DFT results

## SiO2 on Si(001) under 1.5% biaxial tension, O atom (bonded to 2 Si at 1.61 to 1.64 Å with an angle of 165°; 1.6 Å from the defect's centre; 0.3 Å into the amorphous SiO2 from the interface) at a Si dangling bond (backed by two Si and one O) (charge 0; spin moment 1 μB; 0.8 Å into the Si from the interface) in a stack
PBEsol ΔSCF on HSE06 geometries results
remark: atoms' shifts narrowly missed their lab check; one small model of the interface; the mean of any spin-split line
core-level O 1s binding-energy shift (relative to the mean line inside the amorphous SiO2 without the defect): -1.09 eV

## MIM capacitor with TiN(001) electrodes, amorphous HfO2 and amorphous SiO2 dielectrics and 1.7 added O per nm², O atom (bonded to 2 Si at 1.63 to 1.65 Å with an angle of 125°; 3.9 Å into the amorphous SiO2 from the electrode's outer plane) in a stack
PBEsol ΔSCF on r2SCAN geometries results
remark: atoms' shifts narrowly missed their lab check; one small model of the interface; the oxide's binding energies are probably too high
core-level O 1s binding energy (from the Fermi level, calibrated to one measured line): 532.16 eV

## wurtzite GaN, (v_Ga–O_N) defect complex, charge 0, spin 1, about Cs symmetry, nucleus: Ga with 4 N at 1.88 to 1.99 Å, 4.68 Å from the atom with the most spin
r2SCAN on HSE06 geometries results
remark: the ground state is unsure; the isotropic part lacks core polarization; in a test radical the isotropic part was over 25% off the all-electron value
isotropic ⁶⁹Ga hyperfine coupling a: -16.6 MHz
axial ⁶⁹Ga hyperfine coupling b (A∥ = a + 2b): 0.88 MHz

## zinc-blende ZnSe (F-43m), C_Se center
r2SCAN with HSE06 band edges results
remark: may be too deep; the host's gap may be too narrow; only probably shallow
transition level above valence band (0/-1): 0.22 eV
transition level below conduction band (0/-1): 2.20 eV

## pre-reaction complex of the gas-phase ligand exchange MoO2F2 + AlH3 → MoH(O)2F + AlH2F, spin-zero state
ωB97X-D3(BJ) results
Mo-F distance (bond that the reaction breaks): 1.85 Å
Mo-F Mayer bond order (bond that the reaction breaks): 0.85
Al-H distance (bond that the reaction breaks): 1.81 Å
Al-H Mayer bond order (bond that the reaction breaks): 0.33
Mo-H distance (bond that the reaction forms): 1.83 Å
Mo-H Mayer bond order (bond that the reaction forms): 0.61

## pristine W(110), reaction Hf(MeCp)2Me(OMe) → C14H19HfO* + H* (by C-H scission; Hf(MeCp)2Me(OMe) = methoxo(methyl)bis(methylcyclopentadienyl)hafnium) at a full inhibitor layer of butanal (bound by butanal → C4H7O* + ½ H2; 4.0 per nm²), 1.48 nm² supercell, gas pressure 10 Pa
transition-state theory on rev-vdW-DF2//r2SCAN+rVV10 results
remark: not checked against measurements; a product has no bond to the surface, and might desorb; assumes that the H is carried off; with estimated vibrations
log10 of the net rate per site in s⁻¹, ignoring competing reactions (150 °C): -18.3
log10 of the net rate per site in s⁻¹, ignoring competing reactions (250 °C): -15.6
log10 of the net rate per site in s⁻¹, ignoring competing reactions (350 °C): -13.8

## pristine Ru(0001), reaction Hf(NMe2)4 → C8H23HfN4* + H* (by C-H scission; Hf(NMe2)4 = tetrakis(dimethylamido)hafnium) at a full inhibitor layer of (dimethylamino)trimethylsilane (bound by SiMe3(NMe2) → SiC5H14N* + ½ H2; 1.9 per nm²), less one molecule per cell,, 1.57 nm² supercell, gas pressure 10 Pa
transition-state theory on rev-vdW-DF2//r2SCAN+rVV10 results
remark: not checked against measurements; an unconfirmed saddle; the inhibitors move aside, over an unknown barrier; with estimated vibrations
log10 of the reverse rate constant in s⁻¹ (250 °C): 3.5
log10 of the reaction probability per collision (250 °C): 0.0

## *Al(CH3CH(CH2)CH3)2Cl → *Al(CH3CH(CH2)CH3)2 + *Cl over θ-CuAl2(001) (Al-terminated)
RPBE//rev-vdW-DF2 results
activation barrier from the adsorbed reactant: 0.28 eV
energy of the transition state relative to the gas-phase reactant: -0.01 eV

## Mg monomer on Co(0001)
RPBE results
remark: the same calculation in r2SCAN+rVV10 missed its lab check on metal adatoms
adsorption energy from the free atom (negative if bound): -1.574 eV

## D022 TaNi3, DFT-r2SCAN optimised crystal structure
PBEsol + Boltzmann transport with a constant relaxation time results
remark: the same calculation in r2SCAN missed its lab check on Hall coefficients for a constant mean free path
ordinary weak-field Hall coefficient at 295 K (negative if electron-like) (field along a): 1.41 ×10⁻¹⁰ m³/C
ordinary weak-field Hall coefficient at 295 K (negative if electron-like) (field along c): 3.14 ×10⁻¹⁰ m³/C
ordinary weak-field Hall coefficient at 295 K (negative if electron-like) (averaged over directions): 1.99 ×10⁻¹⁰ m³/C

## NH3* → NH2* + H* on Mo(110) precovered with 1.1 C6H6/nm², 1.75 nm² surface supercell
rev-vdW-DF2 results
remark: this method missed its lab check on clean surfaces' barriers
activation barrier from the adsorbed reactant: 0.77 eV
reverse activation barrier from the separately adsorbed products: 1.65 eV

## dissociative step AlH → Al + H with all species adsorbed on Al/Co-terminated CoAl(110)
r2SCAN+rVV10//rev-vdW-DF2 results
remark: this method puts whole depositions too far uphill; the slab's lower magnetic state isn't used
reaction energy (each species adsorbed separately): -0.26 eV

## H_i in a-In-Ga-O (In:Ga = 3:1), charge -1, hydroxyl O bonded to In at 2.10 and 2.21 Å, next O at 1.77 Å from H
r2SCAN results
remark: a learned potential made the glass; this method's wavenumbers just missed their lab check
harmonic O-H stretch wavenumber: 3341 cm-1
O-H bond length: 0.983 Å
Bader charge of H: 0.61 e

## amorphous Si3N4 film surface with NH2 and NH site densities of 4.3 and 4.3 nm⁻², respectively, HfCl4 adsorbed on a full inhibitor layer of trichloro(propyl)silane (bound by Si(nPr)Cl3 + H* → SiC3H7Cl2* + HCl; 2.6 per nm²), less one molecule per cell,, 1.16 nm² surface unit cell
r2SCAN+rVV10 results
remark: one patch of a glass that a learned potential made; the slab has a lower form
shortest distance from the molecule's Hf to an inhibitor's Cl: 2.90 Å
height of the precursor's Hf above the undisturbed layer's top heavy atom: 0.8 Å
net Bader charge of the adsorbed molecule: -0.03 e

## H2S/Re(0001), clean surface, associative (non-dissociative) adsorption at 0.95 nm⁻²
vdW-DF2 results
remark: the same calculation in r2SCAN+rVV10 missed its lab check; at best metastable, as a reacted form is lower in r2SCAN+rVV10
adsorption energy (negative if bound): -0.35 eV

## Si–O bond-breaking reaction of water with Si(OSiH3)F2-OSiH3 (a cluster mimicking SiO2) promoted by aqueous ethane-1,2-diamine, 1 M etchant, 3 more waters treated explicitly, associative channel
ωB97M-V/C-PCM//B3LYP-D4 results
remark: this method missed its lab check; in ωB97M-V/SMD it lies below a neighboring minimum, so is no barrier from that side
Gibbs energy of the third transition state relative to the separated reactants (H transfer, 25 °C): -11.4 kJ/mol

## the reaction CH3C(CH3)NC(CH3)NC(CH2)CH2* → CH3C(CH2)NC(CH3)NC(CH2)CH2* + H* on Cu(111)
optB88-vdW//rev-vdW-DF2 results
remark: not checked against measurements
reaction energy (each species adsorbed separately): 0.14 eV

## oxygen–calcium neutral-atom pair in isolation, lowest-energy state found, with respect to the isolated atoms
scalar-relativistic Hartree-Fock results
remark: not checked against measurements
interaction energy (0.1 Å apart): 11724.3 eV
interaction energy (0.125 Å apart): 8227.5 eV
interaction energy (0.15 Å apart): 6061.3 eV
interaction energy (0.2 Å apart): 3561.0 eV
interaction energy (0.25 Å apart): 2234.2 eV
interaction energy (0.3 Å apart): 1482.7 eV

## a-HfO2 slab with 6.7 surface OH per nm², reaction O-H* + MoOF4 → O-MoOF3* + HF, 1.19 nm² supercell, gas pressure 10 Pa
transition-state theory on rev-vdW-DF2//r2SCAN+rVV10 results
remark: this method missed its lab check on sticking probabilities; includes a rearrangement of the surface; one patch of a glass that a learned potential made; the adsorbed molecule has a nearly broken bond; the products lie above the transition state; the saddle covers only part of the step
log10 of the net rate per site in s⁻¹, ignoring competing reactions (150 °C): -0.3
log10 of the net rate per site in s⁻¹, ignoring competing reactions (250 °C): 3.0
log10 of the net rate per site in s⁻¹, ignoring competing reactions (350 °C): 4.2
log10 of the net rate per site in s⁻¹, ignoring competing reactions (450 °C): 4.2

## [CeF2(H2O)6]²⁺ dissolved in water, dodecahedral, S = 0
ωB97M-V/SMD//B3LYP-D4 with no outer waters results
HOMO energy: -12.553 eV
LUMO energy (may be a diffuse state): -2.389 eV
continuum solvation energy: -1036.0 kJ/mol
dipole moment (about the center of mass): 19.32 D

## amorphous In-Ga-Zn-O (In:Ga:Zn = 2:1:1), O atom (bonded to 1 In and 2 Ga at 1.86 to 2.08 Å), pristine structure from quench run 5
HSE06 on r2SCAN geometries results
remark: such values missed their lab check; a learned potential made the glass
quadrupole coupling C_Q of ¹⁷O: 4.97 MHz

## CH3F(ads) on IrSi(011) (b < a < c setting) with outermost Si layer
detailed balance with unit sticking on r2SCAN+rVV10//rev-vdW-DF2 results
remark: the same calculation in rev-vdW-DF2 missed its lab check on binding energies
log10 of the desorption rate constant in s⁻¹ (200 °C): 10.4
log10 of the desorption rate constant in s⁻¹ (300 °C): 11.0
log10 of the desorption rate constant in s⁻¹ (400 °C): 11.4

## magnesium–krypton neutral-atom pair in isolation, lowest state identified, spin-unrestricted SCF
scalar-relativistic Hartree-Fock results
remark: unlike r2SCAN's
net number of unpaired spins (0.3 Å apart): 2
net number of unpaired spins (0.35 Å apart): 2
net number of unpaired spins (0.4 Å apart): 2
net number of unpaired spins (0.45 Å apart): 2
net number of unpaired spins (0.5 Å apart): 2
net number of unpaired spins (0.6 Å apart): 2

## transition state in the aqueous oxidation of the Ge-Ge bond of GeH2(GeH3)-GeH3 (a cluster model of germanium) by H2O2, 3 further explicit waters, etchant at 1 mol/L, one-step oxidation; at this point: 2 Ge-O bonds form, Ge-Ge breaks, O-O breaks and 4 H transfers
B3LYP-D4/C-PCM results
Ge-Ge distance (bond to the leaving group): 2.622 Å
magnitude of the imaginary frequency: 531 cm-1
Ge-O distance (forming bond): 2.316 Å
angle between the forming bond and the bond to the leaving group: 57 degrees

## dissociative electron ionisation of an isolated SiF2Cl2 molecule giving neutral SiFCl2, F⁺ and 2 outgoing electrons
CCSD(T)//ωB97X-D3(BJ) results
remark: not checked against measurements
thermochemical threshold energy at 0 K: 24.16 eV

## ZrN (Fm-3m), vacancy-mediated sodium diffusion, Zr sublattice, paired with V_Zr, rich limits at the elemental references or the onset of spontaneous vacancy formation, other compounds not considered
optB86b-vdW on r2SCAN geometries results
remark: the same calculation in r2SCAN missed its lab check; diffusion in real samples may be far faster
activation energy of diffusion with equilibrium vacancies (Zr-rich): 6.72 eV
activation energy of diffusion with equilibrium vacancies (N-rich): 3.90 eV

## wurtzite Ga0.75Sc0.25N doped with 16.7% La on the cation sites, zero external stress, random alloy modelled by one Ga28Sc12La8N48 SQS, no domain walls
r2SCAN+rVV10 results
clamped-ion piezoelectric constant e33: -0.91 C/m²
internal-strain part of the piezoelectric constant e33: 2.59 C/m²
clamped-ion elastic constant C33: 314 GPa

## SiHI3 adsorbed on Ni/Si-terminated NiSi(111)
rev-vdW-DF2 results
zero-point energy change on adsorption: -0.03 eV
net Bader charge on the adsorbate: -0.04 e
work function change on adsorption (one adsorbate per 1.16 nm²): -0.37 eV
highest harmonic wavenumber of the adsorbate: 1680 cm-1

## gallium–technetium neutral-atom pair in isolation, lowest-energy electronic solution found
scalar-relativistic r2SCAN results
highest occupied orbital energy (0.7 Å apart): -4.87 eV
highest occupied orbital energy (0.8 Å apart): -4.94 eV
highest occupied orbital energy (0.9 Å apart): -5.06 eV
highest occupied orbital energy (1 Å apart): -5.19 eV
highest occupied orbital energy (1.1 Å apart): -4.53 eV
highest occupied orbital energy (1.2 Å apart): -3.97 eV

## BCl3 adsorbed on bare β-Ga2O3(010), coverage 0.73 per nm², reacted: split into BCl2 (on Ga and O) and Cl (on Ga), 1 B-Cl bond opened
ωB97M-V//r2SCAN+rVV10 results
remark: not checked against measurements; the surface is metastable, as it has a lower form; other products may be lower
reactive adsorption energy from the gas (negative if exothermic): -4.25 eV

## surface reaction TiCl4* + AlI2* → AlClI2* + TiCl3* on the Al-terminated γ-TiAl(110) surface
harmonic transition-state theory on r2SCAN+rVV10//rev-vdW-DF2 results
remark: the same calculation in rev-vdW-DF2 missed its lab check on barriers; the slab's lower magnetic state isn't used; further bonds break past the saddle
log10 of the forward rate constant in s⁻¹ (200 °C, per site at unit coverages): 7.6
log10 of the forward rate constant in s⁻¹ (300 °C, per site at unit coverages): 8.6
log10 of the forward rate constant in s⁻¹ (400 °C, per site at unit coverages): 9.3

## molybdenite (MoS2) (P63/mmc), (N_S–N_S) defect complex, 2H polytype, at the measured lattice, charge 0, atom: N with 1 N at 1.53 Å and 3 Mo at 2.03 Å, part of the defect
r2SCAN results
Bader charge of N (ground state): -0.84 e